DFT results

| crystal | system | functional | remark | IAO atomic charge of carbon in the electronic ground state [e] |
|---|---|---|---|---|
| SiO2 on the polar faces of 4H-SiC (model 4) | C atom (bonded to 3 C at 1.52 Å; 0.0 Å from the defect's centre; 1.2 Å into the 4H-SiC from the interface at the Si face (0001) of 4H-SiC) at a C dangling bond (backed by three C, a C on a Si site of the top layer) (charge +1; 1.2 Å into the 4H-SiC from the interface at the Si face (0001) of 4H-SiC) in a stack | DFT-HSE06 | one small model of the interface | 0.25 |